Ga2O3 (P-3m1) was studied in DFT-PBE, where its bulk modulus K equals 52 GPa. Measurements on Ga2O3 (β, C2/m) find a bulk modulus of 185 GPa (single crystal). tetragonal ordered BaZr0.5Ti0.5O3 (P4/mmm, no. 123) (+0.8% [110] uniaxial strain) was studied in SevenNet-l3i5 (machine-learned potential), where its V/N equals 14.4 Å³ per atom. rhombohedral Nb2CN (R-3m, no. 166) ((10-10) biaxial strain, ε = -1%) was studied in DFT-PBEsol, where its V/N equals 10.7 Å³ per atom. monoclinic iridium palladium nickel silicide IrPdNi2Si4 (Pm, no. 6) was studied in DFT-PBE, where its average DOS within approximately ±0.2 eV of the Fermi level equals 0.279 states/eV per atom. Within DFT-r2SCAN, ThPd2Si2 (I4/mmm) (+1.6% biaxial strain in the (001) plane) is found to have a calculated electronic band gap of 0.00 eV. cubic palladium silicide (Pd2Si) (Fm-3m, no. 225) was studied in DFT (LDA), where its bulk modulus K equals 195 GPa. A sheet of Zn2PI was studied in PBE0@PBE, where its calculated electronic band gap equals 2.83 eV. Within DFT-r2SCAN, trigonal lanthanum zirconium tantalum oxide LaZrTaO6 (P312, no. 149) (fixed LaTiTaO6 cell) is found to have a calculated electronic band gap of 4.56 eV. Within DFT-PBEsol, trigonal intermetallic Co2NiCu2 (P3m1, no. 156) (+1.5% [0001] uniaxial strain) (remark: doubtful) is found to have a net magnetization of 0.76 μB/atom. rhombohedral ordered Mg0.5Zn0.5O (R3m, no. 160) was studied in PET-OMat-S (machine-learned potential), where its V/N equals 12.3 Å³ per atom. Within MACE-MPA-0 (machine-learned potential), trigonal gold aluminum oxide AuAlO2 (P3m1, no. 156) is found to have a min. optical phonon freq. at Γ (imag. as negative) of -34.53 1/cm. cubic yttrium gallium phosphide Y3GaP4 (Pm-3m, no. 221) was studied in PET-MAD-S 1.6 (machine-learned potential), where its vL (polycrystal) equals 5.735 km s⁻¹, its polycrystalline shear wave velocity equals 3.232 km s⁻¹ and its θD^el equals 381.1 K.